At the r²SCAN+rVV10 level, β-Si3N4(0001) bearing 6.0 NH2 and 6.0 NH per nm², following the adsorption of 0.7 HF per nm² (in-plane supercell area: 1.50 nm2) (remark: from a provisional projection) shows an avg. ICOHP (Si–N back bonds, intact), before modification, surface Si binding 1 added F of -8.21 eV and a mean ICOHP of the intact Si–N back bonds after modification, for surface Si bonded to 1 added F of -8.56 eV. At the DFT-HSE06 level, a complex of Be substituting for Ga and Cd substituting for Ga (Be_{Ga}–Cd_{Ga}) in wurtzite GaN (most stable configuration of each charge state) (remark: the pair may not be bound; not checked against measurements) shows a hydrostatic strain-induced shift in formation energy for charge state q = -2 at ΔV/V = -1.5%, with E_F at the valence band maximum of 39 meV, a hydrostatic strain-induced shift in formation energy for charge state q = -2 at ΔV/V = +1.5%, with E_F at the valence band maximum of -45 meV, a change in defect formation energy at -2% biaxial strain in the (001) plane for charge state -2, with the Fermi level at the VBM of -70 meV, a change in defect formation energy at +2% biaxial strain in the (001) plane for charge state -2, with the Fermi level at the VBM of -286 meV, an E_form(ε = -1%) − E_form(ε = 0), uniaxial σ ∥ [100], q = -2, E_F = E_V, lowest-energy orientation of -88 meV and an E_form(ε = +1%) − E_form(ε = 0), uniaxial σ ∥ [100], q = -2, E_F = E_V, lowest-energy orientation of -76 meV. At the r²SCAN ΔSCF on r²SCAN+rVV10 geometries level, an F atom (bonded to Ti, and to Mo of the surface; one of 3 alike) of intact adsorbed TiF4 on adsorbate-free Mo (110) facet (at a coverage of 0.89/nm²) (remark: its lab check passed, but had no case like this) shows an E_B(F 1s) (E_F = 0, calibrated to one experimental line) of 684.45 eV. According to r²SCAN+rVV10, the band of the skeletal bend at B bonded to two Cl and O (one mode per cell) at the reacting site after the step O-H* + BCl3 → O-BCl2* + HCl on α-cristobalite SiO2(101) surface with 4.9 single silanol groups per nm² (slab model with a cell area of 1.6 nm²) (remark: such values missed their lab check in r2SCAN+rVV10; the product may have lower forms; less sure, as it couples to atoms that were held) has a harmonic frequency of 500 cm⁻¹ and a harmonic frequency with H replaced by D of 499 cm⁻¹. At the PBEsol ΔSCF on HSE06 geometries level, an O atom (bonded to 2 Si at 1.60 to 1.62 Å with an angle of 161°; 4.1 Å from the defect's centre; 1.9 Å into the amorphous SiO2 from the interface) at a Si dangling bond (backed by three Si, a centre of the Pb family) (charge 0; spin moment 1 μB; 1.1 Å into the Si from the interface) in a stack of SiO2/Si(111) (model 2) (remark: atoms' shifts narrowly missed their lab check; one small model of the interface) shows an initial-state contribution to the O 1s core-level shift relative to the same atom without the defect of 0.00 eV and a final-state contribution to the O 1s core-level shift relative to the same atom without the defect of -0.02 eV. At the DD-PBE0 on HSE06 geometries level, a complex of C substituting for O and Zn substituting for Al (C_{O}–Zn_{Al}) in sapphire (Al2O3) (charge -1, spin 1, about C1 symmetry, nucleus: Al with 5 O at 1.87 to 2.01 Å and 1 C at 1.91 Å, 1.91 Å from the atom with the most spin) (remark: the isotropic part lacks core polarization) shows an isotropic ²⁷Al HFCC of -26.0 MHz and an axial part b of the aluminum-27 hyperfine interaction (A∥ = A_iso + 2b) of 1.31 MHz. According to r²SCAN+rVV10, B+La co-substituted rocksalt AlN (cation-site fractions: 4.17% B, 4.17% La) (cell and ions relaxed to zero stress, single Al44B2La2N48 SQS cell) (remark: this method missed its lab check) has an energy above the wurtzite phase of 420.4 meV per formula unit. At the LAK on r²SCAN geometries level, an O atom (bonded to 3 Ga; 2.72 Å from the defect) at an O vacancy with one H 2.9 Å away (charge -1; as H on metal; the missing O was bonded to 4 Ga; the metals nearest to the vacant site are Ga at 1.4 Å, Ga at 1.5 Å, Ga at 2.4 Å, Ga at 3.5 Å and Ga at 3.8 Å) in amorphous indium gallium oxide with an atomic In:Ga ratio of 1:5 (remark: such values missed their lab check; a learned potential made the glass; metals trap two of the electrons, and in HSE06 such forms are almost never as stable as charge +1) shows an electric quadrupole coupling constant C_Q of the O-17 nucleus of 5.52 MHz. At the DFT-HSE06 level, (V_O + F) near the interface of β-Ga2O3(-201) with overlying amorphous Al2O3 (interface 1, 6.0 Å deep in β-Ga2O3) (remark: one site in one model; not checked against measurements) shows a F binding energy at fixed charge state q = +1 (free-atom reference, positive = bound) of 6.28 eV, a binding energy (positive if bound) relative to a free F atom (Fermi level at the VBM of β-Ga2O3) of 2.69 eV, a binding energy (positive if bound) relative to a free F atom (Fermi level at mid-gap of β-Ga2O3) of 4.78 eV and a binding energy (positive if bound) relative to a free F atom (Fermi level at the CBM of β-Ga2O3) of 4.93 eV. According to RPBE on r²SCAN+rVV10 geometries, a metal-ferroelectric-metal stack of (001)-oriented Pca2_1 HfO2 and Si-terminated NiSi2(001) at zero bias (film thickness 8 cation planes, fluorite-structured NiSi2 strained in-plane to match the film, atomically sharp interfaces, single-domain state, P measured from cubic fluorite) (remark: the same calculation in r2SCAN+rVV10 missed its lab check; the electrode is strained by up to 6.7%; an electrode reconstructed; includes any change in the interface's bonding) has a Δφ_Bn on switching P from pointing toward the electrode to pointing away from it of 0.12 eV. At the PBE0-D3(BJ)//ωB97X-D3(BJ) level, the homogeneous gas-phase protolytic reaction between BBr3 and CH3CH2OH producing BBr2OCH2CH3 and HBr (remark: the same calculation in ωB97M-V missed its lab check on activation energies) shows an activation enthalpy at 298 K relative to the separated reactants on the singlet surface of -3.2 kJ/mol. At the RPBE on rescaled r²SCAN geometries level, a free-standing 1.17 nm thick (01-11) film of Ta2N in P-3m1 (15 atomic layers, Ta termination top and bottom, bulk-truncated d_12(Ta–N) = 0.18 Å) shows a density of states at the Fermi level of 0.621 states/(eV atom). According to HISS, W on Al's site in wurtzite AlN in P63mc (net spin 0 μB at charge +3 and 1 μB at charge +2) (remark: such barriers missed their lab check, and real ones can be far lower) has a classical hole capture barrier at charge +2 from the configuration coordinate diagram of 0.31 eV and a Marcus activation energy for hole capture by the defect in charge state +2 of 0.30 eV. At the rev-vdW-DF2 level, the reaction Ru(MeCp)2* → Ru(cyclo[C(CH2)CHCHCHCH])(MeCp)* + H* on Ru(0001) precovered with 7.5 NH per nm² (periodic surface cell of 1.59 square nanometres) (remark: this method missed its lab check on clean surfaces' barriers; the layer has a lower arrangement that the search missed) shows an activation barrier relative to the adsorbed reactant of 0.96 eV. According to r²SCAN ΔSCF, an O atom (of a hydroxyl; neighbours Zn at 1.95 Å (which has 5 O), In at 2.10 Å (6 O); H at 0.983 Å; 0.98 Å from the defect) at interstitial H (charge +1; as a hydroxyl; nearest metals Zn at 2.3 Å, In at 2.6 Å, Ga at 2.8 Å, Zn at 2.9 Å and Ga at 2.9 Å) in amorphous In-Ga-Zn oxide (In:Ga:Zn = 1:3:2) (remark: a learned potential made the glass; includes a lasting rearrangement of the glass; without the cell's charged background, about 0.2 eV higher per unit of positive charge) has a XPS chemical shift ΔE_b of the O 1s level relative to its mean in the defect-free film of 0.59 eV. According to ωB97M-V/SMD//B3LYP-D4 with 12 explicit outer waters, the aqueous equilibrium [Ge(OH)5]⁻ + C9H7NO ⇌ [Ge(C9H6NO)(OH)4]⁻ + H2O (ligand, in any protonation state: 8-hydroxyquinolinate) (remark: not checked against measurements, and ωB97M-V/SMD's mean absolute error on binding constants is 2.5 log units) has a log_10 K (25 °C) of 6.8 and a standard reaction free energy ΔG° at 25 °C of -38.9 kJ/mol.